First-principles data

K<sub>2</sub>LiTiAs<sub>2</sub> (Ibam, No. 72), at 300 kelvin / r²SCAN+rVV10 / median mean free path of heat-carrying phonons: 24 nm / median group velocity of heat-carrying phonons: 2.2 km s⁻¹ / median τ of heat-carrying phonons: 10 ps
Y<sub>2</sub>AlSi<sub>2</sub> (Immm, No. 71) / r²SCAN / one-dimensional rms displacement of Y atoms at 298 K: 0.069 Å / one-dimensional rms displacement of Al atoms at 298 K: 0.087 Å / one-dimensional rms displacement of Si atoms at 298 K: 0.075 Å
Cu<sub>2</sub>GaAlTe<sub>4</sub> (I-4, No. 82) / r²SCAN+rVV10 and r²SCAN (remark: signs depend on the cell's orientation) / piezoelectric strain tensor component d<sub>14</sub>: -1.7 pC/N / piezoelectric strain tensor component d<sub>15</sub>: 0.6 pC/N / piezoelectric strain tensor component d<sub>31</sub>: 0.2 pC/N / piezoelectric strain tensor component d<sub>36</sub>: -1.3 pC/N
Ga<sub>2</sub>GeO<sub>4</sub> (Ama2, No. 40), mobile holes (h⁺) / HSE06 + SOC / thermopower at 300 K for a doping level of 1e+18 cm⁻³: 698 μV K⁻¹ / thermopower at 300 K for a doping level of 1e+19 cm⁻³: 500 μV K⁻¹ / thermopower at 300 K for a doping level of 1e+20 cm⁻³: 305 μV K⁻¹ / thermopower at 300 K for a doping level of 1e+21 cm⁻³: 126 μV K⁻¹
CdSnSbP (Cc), holes / HSE06 + SOC / highest power factor normalised by the relaxation time at 300 K with a Seebeck coefficient of magnitude no less than 100 microvolts per K: 4.9 ×10¹⁰ W/(m K² s) / highest power factor normalised by the relaxation time at 600 K with a Seebeck coefficient of magnitude no less than 100 microvolts per K: 21 ×10¹⁰ W/(m K² s)
BaAg<sub>2</sub>SnSeS<sub>3</sub> (P1, No. 1), electrons in the conduction band / r²SCAN + SOC (remark: The undoped crystal's own electrons and holes change the coefficient by 10 μV/K or more up to 10¹⁸ per cm³ at 900 K, and the second set's often at heavier doping and lower temperature too. Those values hang on the gap, and on giving electrons and holes the same relaxation time. r2SCAN usually makes a gap too narrow. HSE06 gives these bands a gap of 1.21 eV) / thermopower at 300 K for a doping level of 1e+18 cm⁻³: -346 μV K⁻¹ / thermopower at 300 K for a doping level of 1e+19 cm⁻³: -162 μV K⁻¹ / thermopower at 300 K for a doping level of 1e+20 cm⁻³: -46 μV K⁻¹
Ba2Mn2Bi2O (P63/mmc), at 300 K / r²SCAN+rVV10 / frequency at which the normalised accumulated lattice thermal conductivity for 100 nm crystallites reaches 50%: 51 cm-1 / frequency at which the normalised accumulated lattice thermal conductivity for 100 nm crystallites reaches 90%: 77 cm-1
MgCdTeSe (R3m, No. 160) / r²SCAN+rVV10 / Mg c-axis RMS displacement at 298 K: 0.137 Å / rms thermal displacement of Mg atoms normal to the c axis at 298 K: 0.134 Å / Cd c-axis RMS displacement at 298 K: 0.147 Å / rms thermal displacement of Cd atoms normal to the c axis at 298 K: 0.156 Å / Te c-axis RMS displacement at 298 K: 0.126 Å / rms thermal displacement of Te atoms normal to the c axis at 298 K: 0.139 Å
CaMg3O4 (Pmmm), holes / HSE06 + SOC / max. power factor/τ (T = 300 K): 12 ×10¹⁰ W/(m K² s) / max. power factor/τ (T = 600 K): 36 ×10¹⁰ W/(m K² s) / max. power factor/τ (T = 900 K): 57 ×10¹⁰ W/(m K² s)
KI (Fm-3m), electrons / r²SCAN + SOC / thermopower at 600 K for a doping level of 1e+18 cm⁻³: -444 μV K⁻¹ / thermopower at 600 K for a doping level of 1e+19 cm⁻³: -250 μV K⁻¹ / thermopower at 600 K for a doping level of 1e+20 cm⁻³: -92 μV K⁻¹
PbAl<sub>2</sub>O<sub>4</sub> (Ama2, No. 40) / r²SCAN / enthalpy of formation: -2.71 eV per atom
KLaP<sub>2</sub>S<sub>6</sub> (P2<sub>1</sub>/c, No. 14), at 600 kelvin / r²SCAN / cubic anharmonic force as a percentage of the harmonic force at classical thermal displacements: 24 / % of heat-carrying phonon scattering from 4ph processes: 12 / 100 × κ<sub>C</sub>/(κ<sub>P</sub> + κ<sub>C</sub>): 34